First-principles data

According to DFT (r2SCAN), Cu$_2$CdSn [#187] has a density of states N(E) averaged over approximately E$_F$ ± 0.2 eV of 0.454 states/eV per atom and a mean Fermi speed of 9.780 10⁵ m/s. At the DFT (LDA) level, Au$_3$Cu$_3$Sn$_5$Bi [#156] (remark: doubtful: it includes the strain energy of another functional's geometry) shows a ΔH$_f$ of -0.1 eV/atom. At the LAK level, ordered NiGe$_{0.5}$Si$_{0.5}$ [#26] ([010]–[001] shear strain: +6.75%) shows a density of states N(E) averaged over approximately E$_F$ ± 0.2 eV of 0.287 states/eV per atom. At the DFT (PBE) level, Ti$_4$CP$_2$ [#189] shows a volume of 14 A^3/atom.